Simulation summary

At the r2SCAN meta-GGA level, Sn on the Si site at the Σ11 (113)[1-10] symmetric tilt grain boundary in fluorite CoSi2 (most stable site, one solute atom per 0.94 nm²) shows a distance between the tin solute and its closest cobalt neighbor of 2.50 Å, a distance between the tin solute and its closest silicon neighbor of 2.70 Å and a Voronoi volume of the Sn solute of 16.6 Å3.